At the HSE06 level, Bi3TeCl7 (space group P3m1) shows a calculated 1L band gap of 3.21 eV.